Calculated properties

[RPBE//rev-vdW-DF2] H2* dissociation to 2 H* on Ir(211) + 2.2 hfac/nm², 1.82 nm² cell, hfac: hexafluoroacetylacetonate (remark: not checked against measurements; it may split as it lands): energy of reaction with all species adsorbed separately = -0.85 eV
[optB88-vdW//rev-vdW-DF2] reaction Mo((CH3)3CN)2(N(CH3)2)* → Mo((CH3)3CN)2* + N(CH3)2* on Mo/Si-terminated tetragonal MoSi2(110) (remark: this method puts whole depositions too far uphill): energy of reaction with all species adsorbed separately = -0.10 eV
[optB88-vdW//rev-vdW-DF2] the reaction Al(EtCp)(CH3)2* → Al(EtCp)(CH3)* + CH3* on Al/Ru-terminated RuAl(110) (remark: this method puts whole depositions too far uphill; an adsorbate's ring lies on the surface, and has nearly left its metal): energy of reaction with all species adsorbed separately = -0.10 eV
[RPBE//rev-vdW-DF2] *SiH2F2 → *SiHF2 + *H on the Si/Ti-terminated Ti5Si3(0001) facet (remark: not checked against measurements; the program warned about an electronic state): energy of reaction with all species adsorbed separately = -0.81 eV
[RPBE//rev-vdW-DF2] Mo(PF3)3* dissociation to Mo(PF3)2* + PF3* on β-Mo2N(001) (Mo/N termination) (remark: this method puts whole depositions too far uphill): energy of reaction with all species adsorbed separately = 0.61 eV
[r2SCAN+rVV10//rev-vdW-DF2] on-surface decomposition Co(CH3N(CH2)CH2CH2N(CH3)CH3)* → Co* + CH3N(CH2)CH2CH2N(CH3)CH3* over Co/Si-terminated CoSi2(110) (remark: this method puts whole depositions too far uphill): energy of reaction with all species adsorbed separately = -0.44 eV
[r2SCAN+rVV10//rev-vdW-DF2] the reaction SiH3CH3* → CH3* + SiH3* on Ni-terminated δ-Ni2Si(100) (axes b < a < c) precovered with 13.4 Si per nm², 1.05 nm² cell (remark: not checked against measurements; the surface itself rearranges): energy of reaction with all species adsorbed separately = -1.85 eV
[HSE06-D3(BJ)//r2SCAN+rVV10 with a ωB97M-V cluster correction] H/Ge(001)-(2×1), H-covered everywhere but the reaction site, reaction I* + H* → HI(g) (recombinative desorption) at the two atoms of one dimer (Ge-I and Sn-H), surface cell area 2.56 nm² (remark: not checked against measurements): reaction energy to the separated products = 2.18 eV, reaction energy to the adsorbed products, before desorption = 1.63 eV, desorption energy of the gaseous product = 0.55 eV
[rev-vdW-DF2//r2SCAN+rVV10] germanium (100)-(2×1) with a single hydrogen on each dimer atom, etch step I(g) → I (on its neighbour Ge), with the surface's Ge-Ge (the named bond) parted, and Ge-H formed (the first reaction of I• near the Ge-Ge dimer bond of (*Ge)2(*GeH)GeI), surface unit cell of 1.28 nm² (remark: not checked against measurements; its electronic state is in doubt; without the halogen atom's spin-orbit coupling): reaction energy referenced to the separated reactants = -1.26 eV
[rev-vdW-DF2] HCHO(ads) → HCO(ads) + H(ads) on Rh(111) at a CO precoverage of 9.9 nm⁻², 1.01 nm² surface supercell (remark: not checked against measurements): energy of reaction with all species adsorbed separately = -0.23 eV
[r2SCAN+rVV10//rev-vdW-DF2] step in which adsorbed PtF2 and adsorbed H react to give adsorbed PtF and adsorbed HF on Pt(111) (remark: this method puts whole depositions too far uphill): energy of reaction with all species adsorbed separately = -0.17 eV
[r2SCAN+rVV10//rev-vdW-DF2] elementary step *SiHN(CH3)2 → *SiN(CH3)2 + *H on the Ni/Si-terminated (010) facet of NiSi in the cell setting with b < a < c (remark: not checked against measurements): energy of reaction with all species adsorbed separately = -0.06 eV
[rev-vdW-DF2 on r2SCAN+rVV10 geometries] Si36O75H6 model of amorphous SiO2 with a 1:6 OH-to-Si ratio, reaction Si-O + HBr → Si-Br + H-O of one molecule with one Si-O bond, for one 1.64 Å Si–O bond chosen for its low-energy transition state, attacked Si coordinated by 4 O, leaving O by 2 Si, Si–O–Si angle 125° (remark: the same calculation in r2SCAN+rVV10 missed its lab check on reaction energies; the glass is a bond-switching model): reaction energy relative to the gas-phase molecule and the pristine glass (negative = exothermic) = 0.30 eV
[r2SCAN+rVV10//rev-vdW-DF2] surface reaction SiCl2F(a) → SiClF(a) + Cl(a) on the Si termination of HfSi(210) (unit cell axes b < c < a) (remark: not checked against measurements): energy of reaction with all species adsorbed separately = -0.10 eV
[rev-vdW-DF2 on r2SCAN+rVV10 geometries] amorphous phase of As2Se3, reaction Se-Se + H2O → Se-OH + H-Se of one molecule with one Se-Se bond, at one 2.36 Å bond picked for a low product, with the attacked Se bonded to 1 Se and 1 As, and the leaving Se to 1 Se and 1 As at an angle of 108° to the bond (remark: the same calculation in r2SCAN+rVV10 missed its lab check on reaction energies; a learned potential made the glass): reaction energy relative to the gas-phase molecule and the pristine glass (negative = exothermic) = 0.87 eV
[r2SCAN+rVV10] amorphous phase of Nb2O5, reaction Nb-O + NH3 → Nb-NH2 + H-O of one molecule with one Nb-O bond, one bond chosen for product stability, 1.86 Å long, coordination 5 O at the attacked Nb and 2 Nb at the leaving O, angle at that O 110° (remark: this method missed its lab check on reaction energies; a learned potential made the glass; other bonds change too; the search is unsure in glasses with a metal; the attacked bond doesn't fully break; counted from a lower form of the glass): reaction energy relative to the gas-phase molecule and the pristine glass (negative = exothermic) = -1.06 eV
[r2SCAN+rVV10//rev-vdW-DF2] reaction HfCpCl3* → Hf(cyclo[CCHCHCHCH])Cl3* + H* on Hf/N-terminated HfN(100) (remark: this method puts whole depositions too far uphill): energy of reaction with all species adsorbed separately = -0.95 eV
[r2SCAN+rVV10//rev-vdW-DF2] dissociation of adsorbed Mo(cyclo[CCHCHCHCHCH]) into adsorbed Mo and adsorbed cyclo[CCHCHCHCHCH] on Mo(321) precovered with 7.2 C per square nanometre, 1.11 nm² surface supercell (remark: this method puts whole depositions too far uphill; the surface itself rearranges; the layer rearranges into a higher form than its reference, and a lower one may exist): energy of reaction with all species adsorbed separately = 0.03 eV
[r2SCAN+rVV10] hydroxylated (0001) surface of α-Al2O3 with a bridging OH density of 15.3 nm⁻², reaction O-AlMe(OiPr)* + O3 → O-AlMe(OCMe2-OOOH)* (oxidant's insertion; following O-H* + AlMe2(OiPr) → O-AlMe(OiPr)* + CH4; the grafted Al is bonded to one O and one OH of the surface), surface cell area 1.37 nm² (remark: not checked against measurements): energy of reaction, from isolated reactants to product = -2.60 eV, energy of the product at the best site found, relative to the separated reactants = -2.74 eV
[rev-vdW-DF2] reaction ZrF4* + AlCl3* → AlCl3F* + ZrF3* on Al-terminated D023-ZrAl3(110) (remark: this method puts whole depositions too far uphill): energy of reaction with all species adsorbed separately = 0.91 eV
[rev-vdW-DF2] bond-breaking step CHCHCHC* → CHCHC* + CH* on the Al/Cu-terminated (101) slab of θ-CuAl2 (remark: not checked against measurements): energy of reaction with all species adsorbed separately = 0.32 eV
[RPBE//r2SCAN+rVV10] LaF3 (0001), ligand transfer F* + AlH(CH3)2 → H* + AlF(CH3)2, which hands H to a top La atom (originally bonded to 9 F), surface unit cell of 1.33 nm² (remark: not checked against measurements; a ligand lies under the surface in that form): E_rxn for the most stable form of the surface found, isolated reactants to isolated products = 0.03 eV
[optB88-vdW//rev-vdW-DF2] reaction Al(C2H5)2(Cp)* → Al(C2H5)(Cp)* + C2H5* on Al-terminated Ni2Al3(10-11) (remark: this method puts whole depositions too far uphill; an adsorbate's ring lies on the surface, and has nearly left its metal): energy of reaction with all species adsorbed separately = -0.51 eV
[optB88-vdW//rev-vdW-DF2] N(CH3)3(ads) → CH3N(CH2)CH3(ads) + H(ads) on Al/Cu-terminated η2-CuAl(001) in the b < c < a axis setting (remark: not checked against measurements): energy of reaction with all species adsorbed separately = -0.16 eV